DFT results

Formula & Space group & Case & Method & Remark & Result \\
\hline
bismuth monobromide (BiBr) & P-1, No. 2 & substitutional tin impurity at the bismuth site (site 1 of 4), 1 in 16 & DFT-LDA & - & net spin moment of the cell 0.999 μB; largest spin moment on one atom 0.222 μB \\
W3MoS4Te4 & - & I substituting for S (site 2 of 2) in a sheet, 1 in 12 & GGA-PBEsol & doubtful & net spin moment of the cell 0.477 μB; largest spin moment on one atom 0.056 μB \\
strontium metasilicate (SrSiO$_3$) & P-1, No. 2 & substitutional sodium impurity at the strontium site (site 3 of 3), 1 in 6 & optPBE-vdW & - & net spin moment of the cell 0.999 μB; largest spin moment on one atom 0.161 μB \\
BiRb$_3$F$_6$ & R3, No. 146 & neutral vacant rubidium site (site 2 of 3), 30-atom cell & GAM & - & net spin moment of the cell 1 μB; largest spin moment on one atom 0.251 μB \\
HfZrVS6 & R3 & neutral V vacancy, 36-atom cell & HISS & - & net spin moment of the cell 1 μB; largest spin moment on one atom 0.509 μB \\
NiFr$_2$F$_6$ & Fm-3m, No. 225 & neutral hydrogen interstitial defect, 36-atom cell & GGA-PBEsol & - & net spin moment of the cell 1.002 μB; largest spin moment on one atom 0.346 μB \\
Th3P4-type zirconium(IV) nitride & - & substitutional rhenium impurity at the zirconium site, 1 in 12 & PBEsol+SOC & doubtful: the moment doesn't fit the electron count, so bands are partly filled on this k-mesh & net spin moment of the cell 0.846 μB; largest spin moment on one atom 0.418 μB; largest orbital moment on one atom, in size 0.055 μB \\
β-indium monoselenide & - & substitutional mercury impurity at the indium site, 1 in 16 & LAK & doubtful: the moment doesn't fit the electron count, so bands are partly filled on this k-mesh & net spin moment of the cell 0.518 μB; largest spin moment on one atom 0.037 μB \\
monoclinic zirconium dioxide & - & substitutional gallium impurity at the zirconium site, 1 in 8 & GGA-PBEsol & doubtful & net spin moment of the cell 0.646 μB; largest spin moment on one atom 0.165 μB \\
ferric chloride (FeCl$_3$) & P1, No. 1 & substitutional selenium impurity at the chlorine site (site 3 of 6), 1 in 24 & r2SCAN+D3(BJ) & - & net spin moment of the cell 1 μB; largest spin moment on one atom 3.794 μB \\
Pd3NiS4 & P42/m & neutral Ni vacancy, 32-atom cell & HSE & doubtful & net spin moment of the cell 0.000 μB \\
CuH$_3$NCl & I2$_1$3, No. 199 & neutral vacant nitrogen site, 48-atom cell & GGA-PBEsol & - & net spin moment of the cell 1 μB; largest spin moment on one atom 0.117 μB \\
double perovskite La$_2$MgGeO$_6$ & - & substitutional chromium impurity at the germanium site, 1 in 4 & r2SCAN+rVV10 & - & net spin moment of the cell 2 μB; largest spin moment on one atom 1.779 μB \\
PtHfSi & Pnma, No. 62 & substitutional manganese impurity at the platinum site, 1 in 8 & r2SCAN+rVV10 & - & net spin moment of the cell 2.978 μB; largest spin moment on one atom 3.083 μB \\
ReNaF$_6$ & Fm-3m, No. 225 & substitutional molybdenum impurity at the rhenium site, 1 in 4 & r²SCAN & - & net spin moment of the cell 7 μB \\
NaH$_4$AsO$_5$ & P2$_1$/m, No. 11 & substitutional tin impurity at the arsenic site, 1 in 4 & GGA-PBEsol & - & net spin moment of the cell 1 μB; largest spin moment on one atom 0.385 μB \\
VSnInBr$_6$ & P312, No. 149 & substitutional chlorine impurity at the bromine site, 1 in 18 & r²SCAN & - & net spin moment of the cell 6 μB; largest spin moment on one atom 2.305 μB \\
Ga3NPAs & P3m1 & S substituting for As (site 1 of 2), 1 in 8 & r2SCAN+rVV10 & doubtful: the moment doesn't fit the electron count, so bands are partly filled on this k-mesh & net spin moment of the cell 0.556 μB; largest spin moment on one atom 0.036 μB \\
Ag$_2$Ba$_2$AsSb & P-6m2, No. 187 & neutral vacant arsenic site, 24-atom cell & r2SCAN+D4 & doubtful: the moment doesn't fit the electron count, so bands are partly filled on this k-mesh & net spin moment of the cell 0.556 μB; largest spin moment on one atom 0.023 μB \\
MnBiVO5 & P1 & Ti substituting for V, 1 in 4 & GGA-PBEsol & - & net spin moment of the cell 1 μB; largest spin moment on one atom 3.985 μB \\
PtSn$_2$VSe$_8$ & P2/m, No. 10 & substitutional nitrogen impurity at the selenium site (next to 1 Pt and 2 Sn), 1 in 16 & HSE03 & - & net spin moment of the cell 2.202 μB; largest spin moment on one atom 1.826 μB \\
Zr$_2$Hf$_2$SSe$_7$ & P3m1, No. 156 & neutral vacant selenium site (site 5 of 7), 48-atom cell & TM & doubtful: the moment doesn't fit the electron count, so bands are partly filled on this k-mesh & net spin moment of the cell 1.129 μB; largest spin moment on one atom 0.154 μB \\
triclinic Cs2ZnP2Se6 & No. 2 & iodine replacing selenium (ISe) (site 1 of 6), 1/24 substitution & RS-DDH & - & net spin moment of the cell 1 μB; largest spin moment on one atom 0.242 μB \\
barium azide (BaN$_6$) & P2$_1$/m, No. 11 & substitutional germanium impurity at the nitrogen site (site 5 of 6), 1 in 48 & HLE16 & - & net spin moment of the cell 1 μB; largest spin moment on one atom 0.747 μB \\